- EuGe2-type calcium disilicide (0001) (space group P-3m1), terminated by a half layer of Ca, with Si beneath: r²SCAN scalar surface stress ½ Tr f (positive if tensile) 0.7 N/m
- CaSb10O10S6 (space group C2/c), (10-1) surface, ending in Sb over S: r²SCAN scalar surface stress ½ Tr f (positive if tensile) -0.1 N/m